Compound & Symmetry & Method & Formation enthalpy [eV per atom] \\
\hline
CGe$_{2}$Si$_{7}$ & Imm2, orthorhombic & DFT-LDA & 0.22 \\
Fr4K2I5Cl & P-3m1 & r²SCAN & -1.86 \\